{"formula": "K2MgSiTe4", "sg": "I-42m, No. 121", "xc": "r²SCAN", "volume [Å³ per atom]": 33.3}
{"formula": "rhombohedral neodymium aluminate (11-20) surface", "xc": "the study of adsorption in HSE06+D4 (starting from r2SCAN's structures)", "adsorption energy of OH by HSE06+D4 [eV]": 1.17}
{"formula": "cesium silver hafnium telluride (CsAgHfTe3)", "sg": "Cmcm, No. 63", "case": "(0 0 1) facet", "xc": "r2SCAN+rVV10", "surface energy [J/m²]": 0.40}
{"formula": "indium selenide (In4Se5)", "sg": "Cmcm, No. 63", "xc": "r2SCAN+rVV10", "net magnetic moment [μB per atom]": 0.00}
{"formula": "cobalt manganese nitride (Co2MnN3)", "sg": "I-4m2, No. 119", "xc": "r²SCAN", "volume [Å³ per atom]": 10.0}
{"formula": "Ni-Cu-Au compound NiCu2Au5", "sg": "P4/mmm, No. 123", "case": "(0 0 1) facet", "xc": "r²SCAN", "surface energy [J/m²]": 0.91}
{"formula": "Ta-Nb-Cu-Al compound TaNbCu2Al2", "sg": "Amm2, No. 38", "case": "(2 1 1) facet", "xc": "r²SCAN", "surface energy [J/m²]": 2.41}
{"formula": "Ti5W4Al2B4C5 (0001) surface", "sg": "P63/mmc, No. 194", "xc": "r²SCAN", "surface energy [J/m²]": 2.42}
{"formula": "Ru-Pt compound RuPt4", "sg": "R-3m, No. 166", "case": "ion: C, by: interstitial, directions: 1", "xc": "a learned potential (on structures that it relaxed and DFT didn't)", "migration barrier for interstitial C along the easiest path, by a learned potential [eV]": 1.92}
{"formula": "Sc-Zr-Ni compound ScZr2Ni2", "sg": "R-3, No. 148", "case": "(21-34) facet, NSP calculation", "xc": "r²SCAN", "surface energy [J/m²]": 1.66}
{"formula": "chromium niobium oxide (Cr2NbO3)", "sg": "P4/mmm, No. 123", "case": "(1 0 0) facet", "xc": "r²SCAN", "surface energy [J/m²]": 1.64}
{"formula": "AsP3S6", "sg": "P-1, No. 2", "xc": "HSE06+D3", "volume [Å³ per atom]": 21.2}